Computed values

According to DFT-r2SCAN, BiIn₁₄Sn in No. 123 has an enthalpy of formation of 0.03 eV per atom.